Calculated properties

tetragonal AgSc2AsSe2 (space group #119) / LC-ωPBE / theoretical minimum vertical band gap 7.260 eV
monoclinic Na2ThSnS4 (space group #10) / PBEsol / atomic volume 24 Å³ per atom
orthorhombic La2LuNi2 (space group #65) / BEEF-vdW / heat of formation -0.3 eV/atom
orthorhombic CdHg3S2Te2 (space group #38) / PET-OMAD-S (machine-learned potential) / lowest optical-branch frequency at the BZ center (negative for an imaginary mode) 14.16 cm⁻¹